DFT results

Crystal  Space group  Case  Theory  Remark  Result
α-Al₂O₃  #167  nearest-neighbor Ge_Al–Cl_O pair, charge -2, atom: Cl with 3 Al at 2.11 to 2.22 Å, 1 Ge at 2.65 Å and 3 O at 2.71 to 2.73 Å, part of the defect  r²SCAN ΔSCF  such values missed their lab check, which had only other elements  ΔEB(Cl 2p) relative to Cl_O (q = +1) -2.21 eV; Cl 2p BE shift due to initial-state effects, relative to the Cl-on-O defect at q = +1 -2.02 eV; final-state contribution to the Cl 2p core-level shift relative to Cl on the O site in charge state +1 -0.19 eV
4H-SiC  #186  nearest-neighbor Si_C–Cl_C pair, 4H polytype, charge +3, on the C site with 4 Si at 1.89 Å, atom: Cl with 4 Si at 2.24 to 2.38 Å, part of the defect  r²SCAN ΔSCF  such values missed their lab check, which had only other elements  ΔEB(Cl 2p) relative to Cl_C (q = +3) -0.13 eV; Cl 2p BE shift due to initial-state effects, relative to the Cl-on-C defect at q = +3 -0.09 eV; final-state contribution to the Cl 2p core-level shift relative to Cl on the C site in charge state +3 -0.04 eV